Relaxed structures from a DFT study of Hf on Ta's site at the 1/2⟨111⟩ screw dislocation in Ta (Im-3m)

They can include metastable forms and reference structures, such as a clean host or a free molecule. Learned potentials proposed many of the starting structures, and made any amorphous part.

The defect in the dipole's cell (HfTa404), relaxed in PBEsol with the first 222 atoms held:
405
Lattice="20.1175 -20.9409 1.3583 20.1175 20.9409 -1.3583 0 0 8.5265" pbc="T T T"
Ta 20.804 17.443 -1.094
Ta 11.43 10.471 -0.601
Ta 15.443 8.143 -0.408
Ta 23.48 12.792 -0.355
Ta 19.458 5.823 -0.274
Ta 19.456 10.471 -0.34
Ta 19.46 15.12 -0.248
Ta 6.075 5.815 -0.018
Ta 15.485 -1.178 0.117
Ta 10.098 3.543 0.249
Ta 4.705 -1.177 0.336
Ta 10.095 8.146 0.263
Ta 11.452 -3.509 0.509
Ta 14.115 5.815 0.529
Ta 14.104 10.471 0.475
Ta 26.17 12.791 0.496
Ta 11.443 -8.153 0.598
Ta 18.118 8.146 0.607
Ta 22.138 10.472 0.596
Ta 18.118 12.797 0.62
Ta 8.746 1.156 0.714
Ta 4.737 3.485 0.741
Ta 22.138 15.115 0.682
Ta 18.129 3.491 0.756
Ta 7.401 -5.836 0.891
Ta 14.124 1.143 0.868
Ta 18.154 -1.172 1.024
Ta 8.749 5.826 1.104
Ta 18.168 -5.827 1.238
Ta 3.366 -3.504 1.169
Ta 7.351 -1.213 1.179
Ta 22.187 -12.796 1.279
Ta 18.167 -10.471 1.303
Ta 22.187 -8.145 1.292
Ta 14.141 -3.52 1.258
Ta 26.201 -10.47 1.424
Ta 14.135 -8.151 1.41
Ta 12.771 8.145 1.365
Ta 3.385 1.16 1.489
Ta 12.771 3.489 1.484
Ta 16.779 10.472 1.513
Ta 10.095 -5.832 1.634
Ta 10.096 -1.192 1.639
Ta 16.785 5.818 1.579
Ta 20.797 8.15 1.568
Ta 20.796 12.794 1.581
Ta 24.825 15.109 1.56
Ta 20.804 17.443 1.748
Ta 16.803 1.158 1.829
Ta 7.421 3.49 1.853
Ta 6.049 -3.521 2.023
Ta 20.845 -15.119 2.147
Ta 16.823 -3.507 2.117
Ta 12.84 -1.213 2.105
Ta 20.849 -10.471 2.239
Ta 20.847 -5.822 2.173
Ta 11.442 5.825 2.249
Ta 11.43 10.471 2.241
Ta 24.862 -12.799 2.291
Ta 16.826 -8.151 2.261
Ta 2.035 -1.172 2.281
Ta 12.789 -5.837 2.379
Ta 6.066 1.143 2.444
Ta 15.443 8.143 2.435
Ta 28.875 -10.47 2.5
Ta 19.456 10.471 2.502
Ta 23.48 12.792 2.488
Ta 11.444 1.152 2.59
Ta 15.453 3.483 2.594
Ta 19.458 5.823 2.568
Ta 19.46 15.12 2.594
Ta 8.746 -8.153 2.663
Ta 8.739 -3.509 2.764
Ta 6.075 5.815 2.825
Ta 19.502 -3.498 3.03
Ta 15.485 -1.178 2.959
Ta 23.519 -15.124 3.134
Ta 10.098 3.543 3.091
Ta 10.095 8.146 3.105
Ta 19.509 -12.793 3.16
Ta 23.526 -10.471 3.228
Ta 19.508 -8.149 3.173
Ta 15.482 -5.833 3.197
Ta 4.705 -1.177 3.178
Ta 14.104 10.471 3.317
Ta 26.17 12.791 3.339
Ta 27.534 -12.796 3.361
Ta 11.443 -8.153 3.44
Ta 11.452 -3.509 3.352
Ta 14.115 5.815 3.371
Ta 18.118 8.146 3.449
Ta 22.138 10.472 3.438
Ta 18.118 12.796 3.462
Ta 22.138 15.115 3.524
Ta 8.746 1.156 3.556
Ta 4.737 3.485 3.583
Ta 18.129 3.491 3.598
Ta 7.401 -5.836 3.733
Ta 14.124 1.143 3.71
Ta 22.175 -17.45 3.944
Ta 18.154 -1.172 3.866
Ta 8.749 5.826 3.946
Ta 3.366 -3.504 4.011
Ta 7.351 -1.213 4.021
Ta 22.187 -12.796 4.121
Ta 18.167 -10.471 4.145
Ta 22.187 -8.145 4.134
Ta 18.168 -5.827 4.08
Ta 14.141 -3.52 4.1
Ta 12.771 8.145 4.207
Ta 26.201 -10.47 4.266
Ta 14.135 -8.151 4.252
Ta 3.385 1.16 4.331
Ta 12.771 3.489 4.326
Ta 16.785 5.818 4.422
Ta 20.797 8.15 4.41
Ta 16.779 10.472 4.355
Ta 20.796 12.794 4.423
Ta 24.825 15.109 4.402
Ta 10.095 -5.832 4.476
Ta 10.096 -1.192 4.481
Ta 20.804 17.443 4.59
Ta 16.803 1.158 4.671
Ta 7.421 3.49 4.695
Ta 6.049 -3.521 4.865
Ta 12.84 -1.213 4.947
Ta 20.845 -15.119 4.989
Ta 20.846 -5.822 5.015
Ta 16.823 -3.507 4.959
Ta 24.862 -12.799 5.134
Ta 20.849 -10.471 5.081
Ta 16.826 -8.151 5.103
Ta 2.035 -1.172 5.123
Ta 11.441 5.825 5.091
Ta 11.43 10.471 5.083
Ta 12.789 -5.837 5.221
Ta 28.875 -10.47 5.342
Ta 6.066 1.143 5.286
Ta 15.443 8.143 5.277
Ta 19.456 10.471 5.344
Ta 23.48 12.792 5.33
Ta 11.444 1.152 5.432
Ta 15.453 3.483 5.436
Ta 19.458 5.823 5.41
Ta 19.46 15.12 5.436
Ta 8.746 -8.153 5.505
Ta 8.739 -3.509 5.606
Ta 6.075 5.815 5.667
Ta 15.485 -1.178 5.801
Ta 19.502 -3.498 5.872
Ta 10.098 3.543 5.934
Ta 10.094 8.146 5.947
Ta 23.519 -15.124 5.976
Ta 19.509 -12.793 6.002
Ta 19.508 -8.149 6.015
Ta 15.482 -5.833 6.039
Ta 4.705 -1.177 6.02
Ta 23.526 -10.471 6.07
Ta 27.534 -12.796 6.204
Ta 11.452 -3.509 6.194
Ta 14.115 5.815 6.213
Ta 14.104 10.471 6.159
Ta 26.17 12.791 6.181
Ta 11.443 -8.153 6.282
Ta 18.118 8.146 6.291
Ta 22.138 10.472 6.28
Ta 18.118 12.796 6.304
Ta 8.746 1.156 6.398
Ta 4.736 3.485 6.425
Ta 18.129 3.491 6.441
Ta 22.138 15.115 6.365
Ta 7.401 -5.836 6.575
Ta 14.124 1.143 6.553
Ta 18.154 -1.172 6.708
Ta 22.175 -17.45 6.786
Ta 8.749 5.826 6.788
Ta 18.168 -5.827 6.922
Ta 3.366 -3.504 6.854
Ta 14.141 -3.52 6.942
Ta 7.351 -1.213 6.863
Ta 22.187 -12.796 6.963
Ta 18.167 -10.471 6.987
Ta 22.187 -8.145 6.976
Ta 12.771 8.145 7.049
Ta 26.201 -10.47 7.108
Ta 14.135 -8.151 7.094
Ta 3.385 1.16 7.173
Ta 12.771 3.489 7.168
Ta 16.779 10.472 7.197
Ta 24.825 15.109 7.244
Ta 10.095 -5.832 7.318
Ta 10.096 -1.192 7.323
Ta 16.785 5.818 7.263
Ta 20.797 8.15 7.252
Ta 20.796 12.794 7.264
Ta 16.803 1.158 7.513
Ta 7.421 3.49 7.536
Ta 6.049 -3.521 7.707
Ta 20.845 -15.119 7.831
Ta 16.823 -3.507 7.802
Ta 12.839 -1.213 7.789
Ta 20.849 -10.471 7.924
Ta 16.826 -8.151 7.946
Ta 20.847 -5.822 7.858
Ta 11.442 5.825 7.933
Ta 24.862 -12.799 7.976
Ta 2.035 -1.172 7.965
Ta 12.789 -5.837 8.063
Ta 6.066 1.143 8.128
Ta 28.875 -10.47 8.185
Ta 8.746 -8.153 8.347
Ta 11.444 1.152 8.274
Ta 15.453 3.483 8.277
Ta 8.739 -3.509 8.448
Ta 19.502 -3.498 8.715
Ta 23.519 -15.124 8.819
Ta 19.508 -12.793 8.845
Ta 23.526 -10.471 8.913
Ta 19.508 -8.149 8.858
Ta 15.482 -5.833 8.882
Ta 27.534 -12.796 9.046
Ta 22.175 -17.45 9.629
Ta 27.516 10.473 -0.529
Ta 23.479 8.153 -0.361
Ta 15.443 12.799 -0.394
Ta 23.477 3.509 -0.214
Ta 19.476 1.164 -0.065
Ta 34.27 3.526 -0.135
Ta 19.477 19.777 -0.012
Ta 23.499 -1.161 0.076
Hf 30.206 1.199 0.274
Ta 30.21 5.837 0.267
Ta 27.532 -3.492 0.419
Ta 36.926 -1.163 0.404
Ta 27.534 -8.145 0.534
Ta 26.169 8.154 0.491
Ta 26.151 3.527 0.65
Ta 33.002 1.214 0.702
Ta 22.135 5.829 0.662
Ta 31.557 -5.827 0.794
Ta 18.132 17.449 0.795
Ta 22.147 1.172 0.881
Ta 26.177 -1.146 1.044
Ta 32.906 5.839 1.002
Ta 22.175 -3.491 1.145
Ta 18.169 -15.113 1.216
Ta 35.572 -3.487 1.153
Ta 31.575 -1.174 1.177
Ta 28.864 8.158 1.302
Ta 14.136 -12.788 1.401
Ta 26.191 -5.816 1.371
Ta 28.828 3.534 1.413
Ta 12.772 12.796 1.379
Ta 24.818 5.837 1.548
Ta 24.824 10.472 1.48
Ta 10.094 -10.467 1.629
Ta 30.212 -8.146 1.636
Ta 30.212 -3.545 1.649
Ta 35.611 1.177 1.559
Ta 16.787 15.124 1.605
Ta 20.801 3.5 1.713
Ta 24.814 1.18 1.789
Ta 20.83 -19.777 1.908
Ta 34.232 -5.816 1.915
Ta 20.828 -1.165 1.966
Ta 31.568 3.509 1.972
Ta 16.826 -17.434 2.083
Ta 31.559 8.157 2.077
Ta 24.85 -3.484 2.15
Ta 28.866 -1.165 2.18
Ta 16.826 -12.79 2.253
Ta 24.862 -8.143 2.307
Ta 34.242 -1.148 2.283
Ta 27.516 10.473 2.313
Ta 12.789 -10.469 2.429
Ta 27.509 5.848 2.372
Ta 15.444 12.799 2.449
Ta 28.865 -5.826 2.491
Ta 38.272 1.171 2.456
Ta 23.478 8.153 2.481
Ta 23.476 3.508 2.629
Ta 27.454 1.209 2.651
Ta 34.26 3.524 2.711
Ta 19.476 1.164 2.778
Ta 19.478 19.778 2.83
Ta 32.888 -3.496 2.885
Ta 23.501 -1.158 2.917
Ta 19.502 -17.442 2.992
Ta 30.208 5.838 3.108
Ta 15.483 -15.106 3.177
Ta 23.52 -5.818 3.163
Ta 36.922 -1.162 3.248
Ta 30.184 1.199 3.158
Ta 15.481 -10.47 3.26
Ta 27.532 -3.491 3.26
Ta 26.169 8.155 3.335
Ta 27.534 -8.145 3.376
Ta 32.948 1.216 3.539
Ta 26.158 3.523 3.491
Ta 22.136 5.829 3.505
Ta 31.557 -5.827 3.636
Ta 18.131 17.451 3.636
Ta 22.152 1.172 3.722
Ta 32.906 5.841 3.844
Ta 26.181 -1.145 3.886
Ta 22.176 -3.49 3.988
Ta 35.57 -3.487 3.995
Ta 31.561 -1.161 4.015
Ta 18.168 -15.113 4.058
Ta 28.863 8.157 4.146
Ta 14.135 -12.789 4.242
Ta 26.19 -5.816 4.212
Ta 28.845 3.521 4.247
Ta 12.771 12.796 4.221
Ta 24.824 10.472 4.323
Ta 35.602 1.176 4.396
Ta 24.822 5.835 4.39
Ta 16.787 15.124 4.448
Ta 10.094 -10.468 4.471
Ta 30.212 -8.146 4.478
Ta 30.208 -3.543 4.49
Ta 24.822 1.177 4.631
Ta 20.802 3.499 4.555
Ta 20.831 -19.777 4.75
Ta 34.231 -5.816 4.757
Ta 20.828 -1.164 4.808
Ta 31.575 3.517 4.808
Ta 16.823 -17.435 4.926
Ta 31.559 8.156 4.919
Ta 24.853 -3.485 4.993
Ta 28.863 -1.159 5.016
Ta 16.826 -12.79 5.094
Ta 24.862 -8.143 5.149
Ta 34.244 -1.146 5.123
Ta 27.515 5.843 5.212
Ta 27.516 10.473 5.155
Ta 12.79 -10.47 5.271
Ta 28.864 -5.827 5.332
Ta 38.272 1.171 5.297
Ta 23.479 8.152 5.324
Ta 15.443 12.799 5.291
Ta 27.476 1.216 5.498
Ta 23.481 3.508 5.47
Ta 19.475 1.164 5.62
Ta 34.263 3.523 5.551
Ta 32.887 -3.492 5.726
Ta 19.479 19.776 5.672
Ta 19.502 -17.442 5.834
Ta 23.503 -1.16 5.758
Ta 30.232 1.198 5.915
Ta 15.483 -15.107 6.019
Ta 23.519 -5.818 6.005
Ta 30.212 5.837 5.952
Ta 15.482 -10.47 6.103
Ta 27.531 -3.495 6.102
Ta 36.924 -1.161 6.088
Ta 27.534 -8.145 6.219
Ta 26.17 8.153 6.177
Ta 26.161 3.524 6.331
Ta 22.136 5.828 6.347
Ta 32.969 1.208 6.385
Ta 31.556 -5.826 6.478
Ta 18.133 17.449 6.479
Ta 22.151 1.171 6.563
Ta 26.182 -1.146 6.727
Ta 32.911 5.844 6.684
Ta 22.175 -3.491 6.829
Ta 35.573 -3.486 6.838
Ta 18.169 -15.113 6.899
Ta 31.557 -1.168 6.852
Ta 28.864 8.157 6.988
Ta 14.137 -12.788 7.084
Ta 26.19 -5.817 7.054
Ta 28.85 3.513 7.083
Ta 12.772 12.796 7.063
Ta 35.609 1.178 7.238
Ta 24.821 5.837 7.232
Ta 24.824 10.472 7.165
Ta 10.095 -10.468 7.313
Ta 30.212 -8.146 7.32
Ta 30.204 -3.545 7.331
Ta 16.787 15.123 7.29
Ta 20.802 3.499 7.396
Ta 24.811 1.178 7.468
Ta 20.83 -19.777 7.592
Ta 34.231 -5.815 7.599
Ta 31.591 3.528 7.642
Ta 20.829 -1.164 7.65
Ta 16.827 -17.435 7.767
Ta 24.85 -3.485 7.835
Ta 31.559 8.157 7.762
Ta 16.826 -12.79 7.936
Ta 28.847 -1.169 7.852
Ta 24.862 -8.143 7.991
Ta 34.248 -1.148 7.966
Ta 12.79 -10.469 8.113
Ta 38.276 1.172 8.139
Ta 27.515 5.841 8.054
Ta 28.864 -5.828 8.175
Ta 27.42 1.215 8.335
Ta 32.886 -3.493 8.567
Ta 19.503 -17.441 8.676
Ta 23.52 -5.818 8.847
Ta 15.486 -15.105 8.862
Ta 15.482 -10.47 8.945

The defect in the dipole's cell (HfTa404), relaxed in PBEsol with the first 222 atoms held:
405
Lattice="20.1175 -20.9409 1.3583 20.1175 20.9409 -1.3583 0 0 8.5265" pbc="T T T"
Ta 11.43 10.471 -0.601
Ta 15.443 8.143 -0.408
Ta 23.479 8.151 -0.363
Ta 23.48 12.792 -0.355
Ta 19.458 5.823 -0.274
Ta 19.456 10.471 -0.34
Ta 19.476 1.164 -0.065
Ta 6.075 5.815 -0.018
Ta 15.485 -1.178 0.117
Ta 10.098 3.543 0.249
Ta 4.705 -1.177 0.336
Ta 10.095 8.146 0.263
Ta 11.452 -3.509 0.509
Ta 14.115 5.815 0.529
Ta 14.104 10.471 0.475
Ta 26.17 12.791 0.496
Ta 11.443 -8.153 0.598
Ta 18.118 8.146 0.607
Ta 22.138 10.472 0.596
Ta 8.746 1.156 0.714
Ta 4.737 3.485 0.741
Ta 22.137 5.828 0.661
Ta 22.138 15.115 0.682
Ta 18.129 3.491 0.756
Ta 7.401 -5.836 0.891
Ta 14.124 1.143 0.868
Ta 18.154 -1.172 1.024
Ta 22.176 -3.49 1.143
Ta 8.749 5.826 1.104
Ta 18.168 -5.827 1.238
Ta 3.366 -3.504 1.169
Ta 7.351 -1.213 1.179
Ta 22.187 -12.796 1.279
Ta 22.187 -8.145 1.292
Ta 14.141 -3.52 1.258
Ta 26.201 -10.47 1.424
Ta 14.135 -8.151 1.41
Ta 12.771 8.145 1.365
Ta 12.771 3.489 1.484
Ta 16.779 10.472 1.513
Ta 24.824 10.471 1.48
Ta 10.095 -5.832 1.634
Ta 10.096 -1.192 1.639
Ta 16.785 5.818 1.579
Ta 20.797 8.15 1.568
Ta 20.796 12.794 1.581
Ta 24.825 15.109 1.56
Ta 20.803 3.499 1.711
Ta 16.803 1.158 1.829
Ta 7.421 3.49 1.853
Ta 6.049 -3.521 2.023
Ta 20.829 -1.164 1.964
Ta 16.823 -3.507 2.117
Ta 12.84 -1.213 2.105
Ta 20.849 -10.471 2.239
Ta 20.847 -5.822 2.173
Ta 11.442 5.825 2.249
Ta 11.43 10.471 2.241
Ta 24.862 -12.799 2.291
Ta 16.826 -8.151 2.261
Ta 24.862 -8.143 2.306
Ta 12.789 -5.837 2.379
Ta 6.066 1.143 2.444
Ta 15.443 8.143 2.435
Ta 28.875 -10.47 2.5
Ta 23.479 8.151 2.48
Ta 19.456 10.471 2.502
Ta 23.48 12.792 2.488
Ta 11.444 1.152 2.59
Ta 15.453 3.483 2.594
Ta 19.458 5.823 2.568
Ta 8.746 -8.153 2.663
Ta 8.739 -3.509 2.764
Ta 19.476 1.164 2.777
Ta 6.075 5.815 2.825
Ta 19.502 -3.498 3.03
Ta 15.485 -1.178 2.959
Ta 23.519 -15.124 3.134
Ta 10.098 3.543 3.091
Ta 10.095 8.146 3.105
Ta 23.526 -10.471 3.228
Ta 19.508 -8.149 3.173
Ta 15.482 -5.833 3.197
Ta 23.52 -5.817 3.162
Ta 4.705 -1.177 3.178
Ta 14.104 10.471 3.317
Ta 26.17 12.791 3.339
Ta 27.534 -12.796 3.361
Ta 11.443 -8.153 3.44
Ta 11.452 -3.509 3.352
Ta 14.115 5.815 3.371
Ta 18.118 8.146 3.449
Ta 22.138 10.472 3.438
Ta 22.137 5.828 3.503
Ta 22.138 15.115 3.524
Ta 8.746 1.156 3.556
Ta 4.737 3.485 3.583
Ta 18.129 3.491 3.598
Ta 7.401 -5.836 3.733
Ta 14.124 1.143 3.71
Ta 18.154 -1.172 3.866
Ta 8.749 5.826 3.946
Ta 3.366 -3.504 4.011
Ta 22.176 -3.49 3.985
Ta 7.351 -1.213 4.021
Ta 22.187 -12.796 4.121
Ta 22.187 -8.145 4.134
Ta 18.168 -5.827 4.08
Ta 14.141 -3.52 4.1
Ta 12.771 8.145 4.207
Ta 26.201 -10.47 4.266
Ta 14.135 -8.151 4.252
Ta 12.771 3.489 4.326
Ta 24.824 10.471 4.322
Ta 16.785 5.818 4.422
Ta 20.797 8.15 4.41
Ta 16.779 10.472 4.355
Ta 20.796 12.794 4.423
Ta 24.825 15.109 4.402
Ta 10.095 -5.832 4.476
Ta 10.096 -1.192 4.481
Ta 20.803 3.499 4.553
Ta 16.803 1.158 4.671
Ta 7.421 3.49 4.695
Ta 20.829 -1.164 4.806
Ta 6.049 -3.521 4.865
Ta 12.84 -1.213 4.947
Ta 20.846 -5.822 5.015
Ta 16.823 -3.507 4.959
Ta 24.862 -12.799 5.134
Ta 20.849 -10.471 5.081
Ta 16.826 -8.151 5.103
Ta 24.862 -8.143 5.149
Ta 11.441 5.825 5.091
Ta 11.43 10.471 5.083
Ta 12.789 -5.837 5.221
Ta 28.875 -10.47 5.342
Ta 6.066 1.143 5.286
Ta 15.443 8.143 5.277
Ta 23.479 8.151 5.322
Ta 19.456 10.471 5.344
Ta 23.48 12.792 5.33
Ta 11.444 1.152 5.432
Ta 15.453 3.483 5.436
Ta 19.458 5.823 5.41
Ta 8.746 -8.153 5.505
Ta 8.739 -3.509 5.606
Ta 19.476 1.164 5.619
Ta 6.075 5.815 5.667
Ta 15.485 -1.178 5.801
Ta 19.502 -3.498 5.872
Ta 10.098 3.543 5.934
Ta 10.094 8.146 5.947
Ta 23.519 -15.124 5.976
Ta 19.508 -8.149 6.015
Ta 15.482 -5.833 6.039
Ta 23.52 -5.817 6.004
Ta 4.705 -1.177 6.02
Ta 23.526 -10.471 6.07
Ta 27.534 -12.796 6.204
Ta 11.452 -3.509 6.194
Ta 14.115 5.815 6.213
Ta 14.104 10.471 6.159
Ta 26.17 12.791 6.181
Ta 11.443 -8.153 6.282
Ta 22.137 5.828 6.345
Ta 18.118 8.146 6.291
Ta 22.138 10.472 6.28
Ta 8.746 1.156 6.398
Ta 4.736 3.485 6.425
Ta 18.129 3.491 6.441
Ta 22.138 15.115 6.365
Ta 7.401 -5.836 6.575
Ta 14.124 1.143 6.553
Ta 18.154 -1.172 6.708
Ta 22.176 -3.49 6.827
Ta 8.749 5.826 6.788
Ta 18.168 -5.827 6.922
Ta 3.366 -3.504 6.854
Ta 14.141 -3.52 6.942
Ta 7.351 -1.213 6.863
Ta 22.187 -12.796 6.963
Ta 22.187 -8.145 6.976
Ta 12.771 8.145 7.049
Ta 26.201 -10.47 7.108
Ta 14.135 -8.151 7.094
Ta 12.771 3.489 7.168
Ta 16.779 10.472 7.197
Ta 24.824 10.471 7.163
Ta 24.825 15.109 7.244
Ta 10.095 -5.832 7.318
Ta 10.096 -1.192 7.323
Ta 16.785 5.818 7.263
Ta 20.797 8.15 7.252
Ta 20.796 12.794 7.264
Ta 20.803 3.499 7.395
Ta 16.803 1.158 7.513
Ta 7.421 3.49 7.536
Ta 20.829 -1.164 7.649
Ta 6.049 -3.521 7.707
Ta 16.823 -3.507 7.802
Ta 12.839 -1.213 7.789
Ta 20.849 -10.471 7.924
Ta 16.826 -8.151 7.946
Ta 20.847 -5.822 7.858
Ta 11.442 5.825 7.933
Ta 24.862 -12.799 7.976
Ta 24.862 -8.143 7.991
Ta 12.789 -5.837 8.063
Ta 6.066 1.143 8.128
Ta 28.875 -10.47 8.185
Ta 8.746 -8.153 8.347
Ta 11.444 1.152 8.274
Ta 15.453 3.483 8.277
Ta 8.739 -3.509 8.448
Ta 19.502 -3.498 8.715
Ta 23.519 -15.124 8.819
Ta 23.52 -5.817 8.846
Ta 23.526 -10.471 8.913
Ta 19.508 -8.149 8.858
Ta 15.482 -5.833 8.882
Ta 27.534 -12.796 9.046
Ta 20.806 17.441 -1.097
Ta 27.516 10.472 -0.53
Ta 15.444 12.798 -0.396
Ta 19.461 15.119 -0.252
Ta 23.48 3.508 -0.217
Ta 34.288 3.559 -0.133
Ta 19.48 19.774 -0.014
Ta 30.135 1.186 0.35
Ta 30.211 5.832 0.281
Ta 27.529 -3.491 0.413
Ta 36.924 -1.162 0.399
Ta 27.534 -8.145 0.534
Ta 26.169 8.153 0.491
Ta 26.161 3.525 0.646
Ta 18.119 12.796 0.618
Hf 32.947 1.209 0.717
Ta 31.558 -5.831 0.789
Ta 18.131 17.45 0.789
Ta 22.151 1.173 0.875
Ta 26.176 -1.145 1.032
Ta 32.904 5.842 1.017
Ta 35.568 -3.483 1.141
Ta 31.516 -1.215 1.098
Ta 18.172 -15.112 1.218
Ta 18.168 -10.471 1.303
Ta 28.862 8.156 1.306
Ta 14.134 -12.785 1.407
Ta 26.19 -5.816 1.369
Ta 28.838 3.519 1.417
Ta 12.771 12.795 1.377
Ta 3.386 1.16 1.489
Ta 24.82 5.835 1.546
Ta 10.093 -10.468 1.632
Ta 30.211 -8.147 1.634
Ta 35.649 1.187 1.572
Ta 16.786 15.125 1.6
Ta 30.201 -3.553 1.652
Ta 20.807 17.441 1.746
Ta 24.819 1.18 1.786
Ta 20.832 -19.778 1.906
Ta 34.232 -5.817 1.909
Ta 31.54 3.525 2.025
Ta 16.833 -17.43 2.087
Ta 20.848 -15.118 2.147
Ta 24.849 -3.484 2.148
Ta 31.559 8.158 2.084
Ta 28.856 -1.156 2.154
Ta 16.826 -12.789 2.256
Ta 2.036 -1.172 2.28
Ta 34.227 -1.136 2.261
Ta 27.516 10.472 2.312
Ta 12.789 -10.468 2.432
Ta 27.512 5.841 2.369
Ta 15.444 12.799 2.446
Ta 28.863 -5.827 2.49
Ta 38.284 1.171 2.462
Ta 27.467 1.213 2.634
Ta 23.48 3.508 2.626
Ta 19.46 15.12 2.59
Ta 34.259 3.528 2.717
Ta 19.479 19.775 2.83
Ta 32.892 -3.499 2.866
Ta 23.501 -1.157 2.912
Ta 19.505 -17.439 2.992
Ta 30.205 5.841 3.127
Ta 15.481 -15.104 3.183
Ta 19.51 -12.792 3.161
Ta 36.92 -1.159 3.239
Ta 30.18 1.201 3.186
Ta 15.481 -10.469 3.263
Ta 27.532 -3.49 3.259
Ta 26.169 8.153 3.334
Ta 27.534 -8.145 3.376
Ta 26.162 3.522 3.488
Ta 18.119 12.796 3.46
Ta 31.557 -5.825 3.633
Ta 32.958 1.235 3.6
Ta 18.131 17.45 3.63
Ta 22.152 1.172 3.717
Ta 22.177 -17.45 3.944
Ta 31.559 -1.172 3.943
Ta 26.183 -1.141 3.873
Ta 32.904 5.842 3.861
Ta 35.572 -3.487 3.981
Ta 18.17 -15.111 4.06
Ta 18.168 -10.471 4.146
Ta 28.862 8.158 4.148
Ta 14.134 -12.786 4.248
Ta 26.192 -5.814 4.212
Ta 12.771 12.794 4.218
Ta 3.387 1.16 4.331
Ta 28.848 3.518 4.256
Ta 35.608 1.182 4.404
Ta 24.821 5.835 4.389
Ta 16.788 15.122 4.443
Ta 10.093 -10.468 4.473
Ta 30.212 -8.145 4.476
Ta 30.208 -3.539 4.492
Ta 24.822 1.18 4.628
Ta 20.806 17.442 4.587
Ta 20.832 -19.777 4.75
Ta 34.233 -5.816 4.752
Ta 16.827 -17.432 4.929
Ta 31.56 3.517 4.857
Ta 31.559 8.155 4.928
Ta 20.847 -15.118 4.99
Ta 24.852 -3.483 4.99
Ta 28.871 -1.147 4.992
Ta 16.824 -12.79 5.097
Ta 2.036 -1.172 5.122
Ta 34.243 -1.152 5.1
Ta 27.516 5.84 5.21
Ta 27.516 10.473 5.155
Ta 12.789 -10.469 5.274
Ta 28.866 -5.824 5.331
Ta 38.276 1.171 5.3
Ta 15.443 12.798 5.287
Ta 19.46 15.119 5.433
Ta 27.47 1.211 5.476
Ta 23.482 3.508 5.467
Ta 34.264 3.526 5.561
Ta 32.889 -3.498 5.706
Ta 19.479 19.775 5.671
Ta 19.502 -17.441 5.835
Ta 23.503 -1.157 5.754
Ta 15.482 -15.103 6.025
Ta 19.51 -12.792 6.003
Ta 30.193 1.203 6.032
Ta 30.21 5.837 5.967
Ta 15.482 -10.469 6.105
Ta 27.536 -3.488 6.099
Ta 36.924 -1.162 6.083
Ta 27.534 -8.144 6.218
Ta 26.17 8.152 6.176
Ta 26.165 3.521 6.329
Ta 18.118 12.796 6.303
Ta 32.975 1.205 6.361
Ta 31.556 -5.829 6.474
Ta 18.133 17.449 6.474
Ta 22.151 1.173 6.559
Ta 26.179 -1.144 6.713
Ta 32.904 5.836 6.705
Ta 22.176 -17.45 6.786
Ta 35.573 -3.493 6.821
Ta 31.552 -1.183 6.788
Ta 18.169 -15.115 6.902
Ta 18.168 -10.47 6.988
Ta 28.864 8.155 6.991
Ta 14.134 -12.786 7.089
Ta 26.191 -5.815 7.053
Ta 28.849 3.521 7.096
Ta 12.771 12.794 7.061
Ta 3.386 1.16 7.173
Ta 35.607 1.175 7.248
Ta 24.822 5.834 7.23
Ta 10.094 -10.469 7.316
Ta 30.211 -8.147 7.318
Ta 30.208 -3.542 7.334
Ta 16.787 15.124 7.285
Ta 24.818 1.18 7.469
Ta 20.83 -19.778 7.592
Ta 34.232 -5.82 7.593
Ta 31.566 3.495 7.695
Ta 16.827 -17.434 7.772
Ta 20.848 -15.119 7.831
Ta 24.85 -3.485 7.831
Ta 28.854 -1.154 7.831
Ta 31.56 8.156 7.77
Ta 16.826 -12.789 7.939
Ta 34.24 -1.174 7.931
Ta 2.036 -1.173 7.964
Ta 12.789 -10.468 8.116
Ta 38.274 1.171 8.141
Ta 27.515 5.84 8.053
Ta 28.864 -5.826 8.172
Ta 27.454 1.212 8.316
Ta 32.885 -3.508 8.546
Ta 23.5 -1.158 8.597
Ta 19.505 -17.442 8.677
Ta 19.51 -12.792 8.845
Ta 15.487 -15.097 8.863
Ta 15.481 -10.47 8.947
Ta 22.178 -17.45 9.628
